## reaction Mo(CH2CHCH2)Cp(CO)2* + O* → Mo(CH2CHCH2)Cp(CO)* + CO2* on Mo(110) precovered with 4.6 O per nm², simulation cell of 1.75 nm² in the surface plane
rev-vdW-DF2 results
remark: the barrier may be too high, as the path starts above the reactants' lowest state
Mo-C distance in the transition state (breaking bond): 4.78 Å
C-O distance in the transition state (forming bond): 1.72 Å
magnitude of the transition state's imaginary frequency (rigid slab): 371 cm-1
net Bader charge on the adsorbate in the transition state: -3.04 e
zero-point correction to the forward barrier: -0.02 eV